According to hybrid DFT (HSE06), As3 Ga3 In1 N1 (Pm) has an excess enthalpy over a mechanical mixture of Pm InGa3As4 and Pm InGa3N4 of 98.96 meV/atom.